{"formula": "SiIN(CH₃)₂* → N(CH₃)₂* + SiI* on the Si/Ti-terminated C54-TiSi₂(131) surface, indexed with a < b < c", "xc": "harmonic transition-state theory on RPBE//rev-vdW-DF2", "remark": "the barrier may be far too high, as the path may not begin at the reactant's lowest pose", "base-10 logarithm of the per-site reverse rate constant in s⁻¹ at 300 °C and unit coverages": -1.1}
{"formula": "reaction Ru(CH3)Cp(CO)* → Ru(CH3)(Cp)* + CO* on Ru(0001)", "xc": "harmonic transition-state theory on r2SCAN+rVV10//rev-vdW-DF2", "remark": "the same calculation in rev-vdW-DF2 missed its lab check on barriers; an adsorbate's ring lies on the surface, and has nearly left its metal", "base-10 logarithm of the per-site reverse rate constant in s⁻¹ at 300 °C and unit coverages": 6.2}
{"formula": "the reaction CoCl2* → CoCl* + Cl* on Si-terminated CoSi2(111) precovered with 6.3 I per nm²", "case": "1.12 nm² cell", "xc": "harmonic transition-state theory on r2SCAN+rVV10//rev-vdW-DF2", "remark": "the same calculation in rev-vdW-DF2 missed its lab check on clean surfaces' barriers; the layer has a lower arrangement that the search missed; the saddle has no imaginary mode on a rigid slab; counts from the reactant's rearranged layer; the top may be too high, as its layer is in a higher form than the reactant's", "base-10 logarithm of the per-site reverse rate constant in s⁻¹ at 300 °C and unit coverages": 0.9, "log10(sr) at 300 °C, with sr the reactive sticking coefficient without blocking by the layer": 0.0}
{"formula": "SiH₂I₂(ads) → SiH₂I(ads) + I(ads) on Ti₅Si₃(0001) with mixed Si/Ti termination", "xc": "harmonic transition-state theory on RPBE//rev-vdW-DF2", "remark": "the program warned about an electronic state; it probably has a faster way to split", "base-10 logarithm of the per-site reverse rate constant in s⁻¹ at 300 °C and unit coverages": -3.5, "log10 of the reactive sticking coefficient at 300 °C": 0.0}
{"formula": "dissociation of adsorbed SiCl₂F₂ into adsorbed SiClF₂ and Cl on Ni/Si-terminated NiSi(010) (b < a < c setting)", "xc": "harmonic transition-state theory on RPBE//rev-vdW-DF2", "base-10 logarithm of the per-site reverse rate constant in s⁻¹ at 300 °C and unit coverages": 0.3, "log10 of the reactive sticking coefficient at 300 °C": -12.3}
{"formula": "Al(CH₃)₃_ads → Al(CH₃)₂_ads + CH₃_ads on the Al/Ir-terminated (110) face of IrAl (areal density of preadsorbed Ir = 15.6 nm⁻²)", "case": "slab area 1.02 × 10⁻¹⁴ cm² per cell", "xc": "harmonic transition-state theory on rev-vdW-DF2", "remark": "this method missed its lab check on clean surfaces' barriers; an adsorbed state may be short-lived; no saddle, as the path falls straight to the products; may be too fast, as any rise to the separated fragments isn't counted; a reactant or product has no intact minimum", "base-10 logarithm of the per-site reverse rate constant in s⁻¹ at 300 °C and unit coverages": 9.7}
{"formula": "the reaction Al(CH3)3* → Al(CH3)2* + CH3* on Al-terminated RuAl(100) precovered with 6.5 CH3 per nm²", "case": "1.07 nm² cell", "xc": "harmonic transition-state theory on optB88-vdW//rev-vdW-DF2", "remark": "the same calculation in rev-vdW-DF2 missed its lab check on clean surfaces' barriers; the layer rearranges into a higher form than its reference, and a lower one may exist; an adsorbed state may be short-lived; only an estimate, as no saddle converged", "base-10 logarithm of the per-site reverse rate constant in s⁻¹ at 300 °C and unit coverages": 6.1}
{"formula": "reaction Ni(iPr-amd)2* → Ni(iPr-amd)* + iPr-amd* on Al/Ni-terminated NiAl(110)", "case": "iPr-amd: N,N'-diisopropylacetamidinate", "xc": "harmonic transition-state theory on RPBE//rev-vdW-DF2", "base-10 logarithm of the per-site reverse rate constant in s⁻¹ at 300 °C and unit coverages": -6.9, "log10 of the reactive sticking coefficient at 300 °C": -19.9}
{"formula": "the reaction HCOOH* → CHOH* + O* on Ir(111) precovered with 7.8 CO per nm²", "case": "1.03 nm² cell", "xc": "harmonic transition-state theory on optB88-vdW//rev-vdW-DF2", "remark": "the same calculation in rev-vdW-DF2 missed its lab check on clean surfaces' barriers; the layer rearranges into a higher form than its reference, and a lower one may exist; the barrier may be too high, as the path starts above the reactants' lowest state", "base-10 logarithm of the per-site reverse rate constant in s⁻¹ at 300 °C and unit coverages": 5.6}
{"formula": "surface reaction SiH₂I₂(ads) → SiH₂I(ads) + I(ads) on Co/Si-terminated CoSi(100) initially covered with CH₂CHCH₂ at 3.4 per nm²", "case": "slab area 1.17 × 10⁻¹⁴ cm² per cell", "xc": "harmonic transition-state theory on optB88-vdW//rev-vdW-DF2", "remark": "the same calculation in rev-vdW-DF2 missed its lab check on clean surfaces' barriers; the layer rearranges into a higher form than its reference, and a lower one may exist; the barrier may be too high, as the path starts above the reactants' lowest state", "base-10 logarithm of the per-site reverse rate constant in s⁻¹ at 300 °C and unit coverages": -1.2}
{"formula": "adsorbed CH₂CHCHC → adsorbed CHCHCHC + adsorbed H on θ-CuAl₂(101) with Al/Cu termination", "xc": "harmonic transition-state theory on RPBE//rev-vdW-DF2", "base-10 logarithm of the per-site reverse rate constant in s⁻¹ at 300 °C and unit coverages": 6.8}
{"formula": "reaction SiH₃CH₃* → CH₃* + SiH₃* on Si-terminated NiSi₂(111) precovered with 1.7 PF₃ per nm²", "case": "slab area 1.15 × 10⁻¹⁴ cm² per cell", "xc": "harmonic transition-state theory on rev-vdW-DF2", "remark": "this method missed its lab check on clean surfaces' barriers; an adsorbed state may be short-lived", "base-10 logarithm of the per-site reverse rate constant in s⁻¹ at 300 °C and unit coverages": -9.7}
{"formula": "elementary step SiH₃Cl* → SiH₂Cl* + H* on the Ir-precovered (19.1 per nm²) Si-terminated IrSi(011) surface, axes b < a < c", "case": "slab area 1.57 × 10⁻¹⁴ cm² per cell", "xc": "harmonic transition-state theory on optB88-vdW//rev-vdW-DF2", "remark": "the same calculation in rev-vdW-DF2 missed its lab check on clean surfaces' barriers; an adsorbed state may be short-lived; the saddle is mainly another motion than the bond's breaking", "base-10 logarithm of the per-site reverse rate constant in s⁻¹ at 300 °C and unit coverages": -5.7}
{"formula": "H abstraction from H₂O* forming OH* and H* on Mo(110) functionalized with 2.3 acac per nm²", "case": "1.75 nm² cell, acac: acetylacetonate", "xc": "harmonic transition-state theory on r2SCAN+rVV10//rev-vdW-DF2", "remark": "the same calculation in rev-vdW-DF2 missed its lab check on clean surfaces' barriers; the layer rearranges into a lower form than its reference; the layer has a lower arrangement that the search missed; the barrier may be too high, as the path starts above the reactants' lowest state", "base-10 logarithm of the per-site reverse rate constant in s⁻¹ at 300 °C and unit coverages": -2.7}
{"formula": "Br atom transfer from adsorbed SiHBr₂ to the Si-terminated (112) surface of tetragonal WSi₂, leaving SiHBr*", "xc": "harmonic transition-state theory on optB88-vdW//rev-vdW-DF2", "remark": "the same calculation in rev-vdW-DF2 missed its lab check on barriers; the surface itself rearranges; no saddle, as the path falls straight to the products", "base-10 logarithm of the per-site reverse rate constant in s⁻¹ at 300 °C and unit coverages": 6.5}
{"formula": "SiH₂I₂* → SiH₂I* + I* step on CsCl-type RuSi(110) with Ru/Si termination and a CO precoverage of 6.2 nm⁻²", "case": "slab area 0.97 × 10⁻¹⁴ cm² per cell", "xc": "harmonic transition-state theory on optB88-vdW//rev-vdW-DF2", "remark": "the same calculation in rev-vdW-DF2 missed its lab check on clean surfaces' barriers; the saddle has no imaginary mode on a rigid slab", "base-10 logarithm of the per-site reverse rate constant in s⁻¹ at 300 °C and unit coverages": -6.9, "log10(sr) at 300 °C, with sr the reactive sticking coefficient without blocking by the layer": -7.5}
{"formula": "reaction Si3H8* → SiH3SiH2* + SiH3* on Si-terminated MnP-type RhSi(011) (axes b < a < c) precovered with 4.4 CH2CHCH2 per nm²", "case": "slab area 1.58 × 10⁻¹⁴ cm² per cell", "xc": "harmonic transition-state theory on rev-vdW-DF2", "remark": "this method missed its lab check on clean surfaces' barriers; the layer rearranges into a higher form than its reference, and a lower one may exist; no saddle, and the path may rise further", "base-10 logarithm of the per-site reverse rate constant in s⁻¹ at 300 °C and unit coverages": -17.6}
{"formula": "the reaction Rh(MeCp)* + O* → Rh(cyclo[C(CH2)CHCHCHCH])* + OH* on Rh(100)", "xc": "harmonic transition-state theory on r2SCAN+rVV10//rev-vdW-DF2", "remark": "the same calculation in rev-vdW-DF2 missed its lab check on barriers; an adsorbate's ring lies on the surface, and has nearly left its metal; the barrier may be far too high, as the path may not begin at the reactant's lowest pose", "base-10 logarithm of the per-site reverse rate constant in s⁻¹ at 300 °C and unit coverages": -1.5}
{"formula": "reaction SiH* → H* + Si* on Si-terminated Mo3Si(110) precovered with 14.8 Si per nm²", "case": "slab area 1.35 × 10⁻¹⁴ cm² per cell", "xc": "harmonic transition-state theory on rev-vdW-DF2", "remark": "this method missed its lab check on clean surfaces' barriers; the surface itself rearranges; the layer has a lower arrangement that the search missed", "base-10 logarithm of the per-site reverse rate constant in s⁻¹ at 300 °C and unit coverages": 6.9}
{"formula": "H atom transfer from adsorbed SiH₂ to the Si-terminated (112) surface of tetragonal MoSi₂, leaving SiH*", "xc": "harmonic transition-state theory on r2SCAN+rVV10//rev-vdW-DF2", "remark": "the same calculation in rev-vdW-DF2 missed its lab check on barriers; the surface itself rearranges", "base-10 logarithm of the per-site reverse rate constant in s⁻¹ at 300 °C and unit coverages": 4.9}
{"formula": "dissociation of adsorbed SiHCl₃ into adsorbed SiHCl₂ and Cl on the F-covered, Si-terminated NbSi₂(10-12) surface (16.3 F nm⁻²)", "case": "slab area 1.53 × 10⁻¹⁴ cm² per cell", "xc": "harmonic transition-state theory on RPBE//rev-vdW-DF2", "remark": "the surface itself rearranges; the layer rearranges into a higher form than its reference, and a lower one may exist; an adsorbed state may be short-lived; the layer has a lower arrangement that the search missed; the barrier may be too high, as the path starts above the reactants' lowest state; may include a further rebuilding of the surface", "base-10 logarithm of the per-site reverse rate constant in s⁻¹ at 300 °C and unit coverages": -15.8}
{"formula": "reaction Hf(CH3OH)(MeCp)2N* → Hf(MeCp)2N* + CH3OH* on Hf/N-terminated HfN(100)", "xc": "harmonic transition-state theory on r2SCAN+rVV10//rev-vdW-DF2", "remark": "the same calculation in rev-vdW-DF2 missed its lab check on barriers; an adsorbate's ring lies on the surface, and has nearly left its metal", "base-10 logarithm of the per-site reverse rate constant in s⁻¹ at 300 °C and unit coverages": 6.0}
{"formula": "the reaction cyclo[CCCHCHCH]* → CHCHCHCC* on Al/Cu-terminated η2-CuAl(001) (axes b < c < a)", "xc": "harmonic transition-state theory on RPBE//rev-vdW-DF2", "remark": "the surface itself rearranges", "common logarithm of the rate constant of the back reaction in s⁻¹ at 300 °C": 9.8}
{"formula": "Si₃H₈* dissociation to SiH₃SiHSiH₃* + H* over Si-terminated HfSi(210) (lattice constants b < c < a)", "xc": "harmonic transition-state theory on optB88-vdW//rev-vdW-DF2", "remark": "the same calculation in rev-vdW-DF2 missed its lab check on barriers; the barrier may be too low, as DFT didn't follow the whole path", "base-10 logarithm of the per-site reverse rate constant in s⁻¹ at 300 °C and unit coverages": 7.4, "log10 of the reactive sticking coefficient at 300 °C": 0.0}
{"formula": "Al(CH₃)₃* → Al(CH₃)₂* + CH₃* over CoAl(110) terminated by Al and Co, CO precoverage 6.6 nm⁻²", "case": "slab area 0.91 × 10⁻¹⁴ cm² per cell", "xc": "harmonic transition-state theory on RPBE//rev-vdW-DF2", "remark": "the layer rearranges into a higher form than its reference, and a lower one may exist; no saddle, as the path falls straight to the products; DFT didn't follow the whole path", "base-10 logarithm of the per-site reverse rate constant in s⁻¹ at 300 °C and unit coverages": -0.3, "log10(sr) at 300 °C, with sr the reactive sticking coefficient without blocking by the layer": -18.1}
{"formula": "elementary step Al(CH₃)₂Cl* + * → Al(CH₃)₂* + Cl* on Co(0001)", "xc": "harmonic transition-state theory on rev-vdW-DF2", "remark": "this method missed its lab check on barriers; it probably has a faster way to split; only an estimate, as no saddle converged; a reactant or product has no intact minimum; further bonds break past the saddle", "base-10 logarithm of the per-site reverse rate constant in s⁻¹ at 300 °C and unit coverages": 0.4}
{"formula": "surface reaction MoCl₄(ads) + SiCl₃(ads) → MoCl₃(ads) + SiCl₄(ads) on Si-terminated Mo₅Si₃(110)", "xc": "harmonic transition-state theory on optB88-vdW//rev-vdW-DF2", "remark": "the same calculation in rev-vdW-DF2 missed its lab check on barriers; close to its periodic image, so may depend on the cell's size; the barrier may be far too high, as the path may not begin at the reactant's lowest pose; the path's real top is probably higher; only an estimate, as no saddle converged", "base-10 logarithm of the per-site reverse rate constant in s⁻¹ at 300 °C and unit coverages": -3.2}
{"formula": "Ta(CH₃)₂(NH₃)Cl₂* dissociation to Ta(CH₃)₂(NH₂)Cl₂* + H* over ε-TaN(10-11) with N termination", "xc": "harmonic transition-state theory on r2SCAN+rVV10//rev-vdW-DF2", "remark": "the same calculation in rev-vdW-DF2 missed its lab check on barriers; a bond is so stretched that an adsorbate may be little more than its pieces; further bonds break past the saddle", "base-10 logarithm of the per-site reverse rate constant in s⁻¹ at 300 °C and unit coverages": -6.5}
{"formula": "reaction Al(C₂H₅)₂* + ZrBr₄* → Al(C₂H₅)₂Br* + ZrBr₃* on Al-terminated D023-ZrAl₃(110)", "xc": "harmonic transition-state theory on optB88-vdW//rev-vdW-DF2", "remark": "the same calculation in rev-vdW-DF2 missed its lab check on barriers; a reactant or product has no intact minimum", "base-10 logarithm of the per-site reverse rate constant in s⁻¹ at 300 °C and unit coverages": 10.9}
{"formula": "reaction Rh(CH2CHCH2)* → Rh* + CH2CHCH2* on Al/Rh-terminated RhAl(110) precovered with 3.0 Cl per nm²", "case": "slab area 1.01 × 10⁻¹⁴ cm² per cell", "xc": "harmonic transition-state theory on r2SCAN+rVV10//rev-vdW-DF2", "remark": "the same calculation in rev-vdW-DF2 missed its lab check on clean surfaces' barriers; DFT didn't follow the whole path", "base-10 logarithm of the per-site reverse rate constant in s⁻¹ at 300 °C and unit coverages": 4.6}